BEEF-vdW gives tetragonal Cr2B an average DOS within approximately ±0.4 eV of the Fermi level of 0.838 states/eV per atom.